Computed values

CH3O adsorbed on the Si-terminated TaSi2(10-12) surface was studied in rev-vdW-DF2 (remark: this method missed its lab check), where its formation energy (against CH4(g), H2O(g) and H2(g)) equals -0.21 eV.

interstitial hydrogen near the HfO2/Si(001) heterointerface (6.9 Å into the amorphous HfO2 from interface 2, the lower (001) face of Si against HfO2, bonded to 1 O at charge +1, bonded to 2 Hf at charge -1, Fermi level at the VBM of Si, against H2 molecules) was studied in HISS (remark: one site in one model; not checked against measurements), where its formation energy (charge +1) equals -0.72 eV and its formation energy (charge -1) equals 2.16 eV.